compound	case	theory	remark	result
a-SiO2 with 4.1 OH/nm²	etch step (*O)3Si(OH) + HF(g) + HF(g) → (*O)3SiF + HF(g) + H2O(g) (HF replacing OH, with a second HF as the proton's relay), four-coordinate silicon site, initial bond distances to oxygen 1.59, 1.61, 1.64 and 1.65 Å, 1.45 nm² cell	RPBE//r²SCAN+rVV10	r2SCAN+rVV10 missed its lab check on barriers; one patch of a glass that a learned potential made; one site of one small amorphous model; the surface is metastable, as it has a lower form	E(TS) − E(adsorbed state) 1.50 eV; TS energy relative to separated reactants 0.69 eV; E_TS − E_products(ads) 1.11 eV; overall activation energy with desorption included, taken as the largest climb from any state to a later one 1.50 eV
dimerized Ge(100)-(2×1) with one terminal Ge-F bond per dimer atom	etch step (*Ge)2(*GeF)GeF + H2O(g) + H2O(g) → (*Ge)2(*GeF)Ge(OH) + HF(g) + H2O(g) (H2O replacing F, with a second H2O as the proton's relay), in-plane cell area of 1.28 nm²	RPBE//r²SCAN+rVV10	r2SCAN+rVV10 missed its lab check on barriers	E_act (adsorbed reactants → TS) 0.19 eV; barrier height relative to the separated reactants -0.15 eV; transition-state energy relative to the adsorbed products 0.15 eV; effective barrier (largest energy rise from an earlier to a later state along the pathway, including desorption) 0.57 eV